DFT results

Compound  Space group  Case  Method  Result
zinc-blende gallium bismide  F-43m, no. 216  Cd incorporated on the Ga sublattice (Cd<sub>Ga</sub>), 1 of 16 replaced  GGA-PBEsol  lattice parameter a 6.341 Å; ⟨d<sub>NN</sub>⟩ (dopant site, 4-fold coordination) 2.825 Å; atomic volume change ΔΩ/Ω<sub>0</sub> 0.372 %
Al7GaP4As4  Pmm2  -  GGA-PBE  lattice parameter a 7.948 Å; b-axis lattice constant 7.949 Å; c-axis lattice parameter 5.613 Å
Pb<sub>2</sub>Mg  P-6m2, no. 187  Bi incorporated on the Pb sublattice (Bi<sub>Pb</sub>) (next to 6 Mg and 6 Pb), 1 of 16 replaced  GGA-PBEsol  lattice parameter a 3.494 Å; c-axis lattice parameter 15.56 Å; ⟨d<sub>NN</sub>⟩ (dopant site, 12-fold coordination) 3.351 Å; atomic volume change ΔΩ/Ω<sub>0</sub> 0.229 %
ScLuY<sub>2</sub>O<sub>6</sub>  P3m1, no. 156  Mg incorporated on the Y sublattice (Mg<sub>Y</sub>) (site 2 of 2), 1 of 8 replaced  GGA-PBE  lattice parameter a 3.575 Å; c-axis lattice parameter 11.61 Å; ⟨d<sub>NN</sub>⟩ (dopant site, 7-fold coordination) 2.446 Å; atomic volume change ΔΩ/Ω<sub>0</sub> -0.202 %